We ran DFT (PBEsol) on YPd₂In₃ (P6/mmm) and found that its compression modulus is 102 GPa.
We ran DFT (PBEsol) on Ti₄VSn₃ (I4/mmm) and found that its compression modulus is 119 GPa.
We ran PET-MAD-S 1.6 (machine-learned potential) on Na₂TlInI₄ (Imma) and found that its compression modulus is 16 GPa.
When FePt₂Ni (P2/m) is calculated with EAM (force field), the compression modulus is 209 GPa.
When Co₆Ru (C2/m) is calculated with MACE-MPA-0 (machine-learned potential), the compression modulus is 206 GPa.
When RbBeSb (P6₃/mmc) is calculated with DFT (PBEsol), the compression modulus is 32 GPa.
We ran DFT (r2SCAN) on Mg₃Be₂Se₂Te₃ (Imm2) and found that its compression modulus is 50 GPa.
We ran PET-OMat-S (machine-learned potential) on Cr₇Ge (Pm3̄) and found that its compression modulus is 219 GPa.
We ran PET-MAD-S 1.6 (machine-learned potential) on Rb₃NbCO₈ (Cm) and found that its compression modulus is 28 GPa.
We ran DFT (PBEsol) on Ge₄Sn₂STe₅ (P3m1) and found that its compression modulus is 43 GPa.
We ran DFT (PBEsol) on Sc₅HfLi₄ (P4/mmm) and found that its compression modulus is 38 GPa.
We ran hybrid DFT (HSE06) on Ti4ReCo (Cmmm) and found that its compression modulus is 175 GPa.
When Hf₄BP₃ (Pm3̄m) is calculated with vdW-DF3-opt1, the compression modulus is 162 GPa.
We ran MACE-MPA-0 (machine-learned potential) on Nb₂MoPt (P4/mmm) and found that its compression modulus is 212 GPa.
When LiHfRhGe (F4̄3m) is calculated with DFT (r2SCAN), the compression modulus is 153 GPa.
When CsAuHgSe₂ (Cmme) (using the CsAuHgS₂ cell parameters) is calculated with DFT (PBEsol), the compression modulus is 30 GPa.